formula, functional, remark, result
symmetric Σ17 (410) [001] tilt boundary in body-centered cubic tungsten, RPBE, the same calculation in r2SCAN missed its lab check, "grain-boundary energy, γGB 2.430 J m-2"
Σ61 (954)[-111] symmetric tilt grain boundary in bcc Mo, DFT-PBEsol, the same calculation in r2SCAN missed its lab check, "grain-boundary energy, γGB 1.459 J m-2"
"CSL Σ3 asymmetric tilt grain boundary (77-5)/(-1 -1 11), common axis [1-10], in fcc copper", RPBE, the same calculation in r2SCAN missed its lab check; may depend on the cell's size, "grain-boundary energy, γGB 0.534 J m-2"
asymmetric 48.6° grain boundary (2 -5 0)/(-14 -1 8) (Σ87) in fcc Ir, DFT-r2SCAN, not checked against measurements, grain-boundary energy γGB 2 J m-2